## intermediate 1 for Si-N scission in Si(OH)3-N(SiH3)2 (Si3N4 cluster model) by aqueous HF2⁻, 3 further explicit waters, etchant at 1 mol/L, associative path; at this point: adduct
B3LYP-D4/C-PCM results
Si–N distance to the leaving group: 1.757 Å
d(Si–F) of the new bond: 1.762 Å
angle θ between the newly formed bond and the bond to the leaving group (LG): 90 deg

## a-InGaO (In:Ga = 1:5), O atom (neighbours Ga at 1.86 Å (which has 4 O), Ga at 1.93 Å (4 O), Ga at 1.94 Å (4 O); 2.1 Å from the defect) at an O vacancy (charge +2; the missing O was bonded to 3 Ga; nearest metals Ga at 2.0 Å, Ga at 2.2 Å, Ga at 2.3 Å, Ga at 3.2 Å and Ga at 3.9 Å)
DFT (r2SCAN) results
remark: such values missed their lab check; a learned potential made the glass
C_Q(¹⁷O): 6.23 MHz
η (EFG): 0.46

## VRh3 (Pm-3m, no. 221)
DFT (r2SCAN) results
remark: not checked against measurements
ρλ at constant λ: 9.27 ×10⁻¹⁶ Ω m²

## otherwise clean Si(111)2×2 with adatoms, reaction CH3* + H* → CH4(g) (recombinative desorption) at an adatom and the nearest rest atom (Si-CH3 and Ge-H), 1.54 nm² cell
r2SCAN+rVV10 results
ΔZPE‡: -0.17 eV
change in the reaction energy on including ZPE, with the products fully separated: 0.00 eV

## the gas-phase dissociation InCl2(dmp) → InCl(dmp) + Cl, dmp: 3-dimethylaminopropyl
B2GP-PLYP-D3(BJ)//ωB97X-D3(BJ) results
remark: not checked against measurements
bond strength (BDE, 0 K): 4.20 eV

## an isolated pair of neutral Cu and Cs atoms, lowest electronic state found, positive if the Cs end is positive
scalar-relativistic r2SCAN results
dipole moment at R = 2.4 Å: 7.18 D

## amorphous In-Ga-Zn oxide (In:Ga:Zn = 5:1:6), O atom (bonded to 4 Zn; 3.75 Å from the defect) at interstitial H (charge +1; as a hydroxyl; nearest metals Zn at 2.5 Å, In at 2.6 Å, In at 2.7 Å, In at 3.1 Å and Ga at 3.2 Å)
DFT (r2SCAN) results
remark: such values missed their lab check; a learned potential made the glass
C_Q(¹⁷O): -2.91 MHz
η (EFG): 0.51

## gaseous AsCl2Br
PBE0-D3(BJ) results
dipole moment: 1.43 D
HOMO level: -8.43 eV
calculated HOMO/LUMO gap, ΔE_H-L: 6.25 eV
zero point energy: 9.1 kJ mol⁻¹
S⦵(298 K): 347 J/(mol K)
strongest infrared absorption peak, harmonic wavenumber: 391 cm⁻¹